Computed values

Q: What does DFT-HSE06 give for ZnBa8B6N12 (space group Fd-3m)?
A: The ΔHf is -0.97 eV atom⁻¹.

Q: What does r²SCAN+rVV10 give for MgSnBi2 (space group I-42d)?
A: The ΔHf is -0.03 eV atom⁻¹.

Q: What does DFT-r2SCAN give for AlCsS2 (space group C2/c)?
A: The ΔHf is -1.56 eV atom⁻¹.

Task: estimate the r²SCAN+D4 result for CuGe10SbTe12 (space group P-3m1).
Answer: ΔHf -0.01 eV atom⁻¹

Task: estimate the r²SCAN+rVV10 result for InCuSe2 (space group Pbam).
Answer: ΔHf -0.52 eV atom⁻¹
When InCuSe2 (I-42d) is measured, the formation enthalpy is -200 kJ/mol.

Q: What does r²SCAN+rVV10 give for CdAl2SiSb4 (space group I-42m)?
A: The ΔHf is -0.10 eV atom⁻¹.

Q: What does DFT-r2SCAN give for BiW4Ta (space group P4/nmm)?
A: The ΔHf is 0.07 eV atom⁻¹.

Task: estimate the DFT-r2SCAN result for ZrCuSiAs (space group P4/nmm).
Answer: ΔHf -0.68 eV atom⁻¹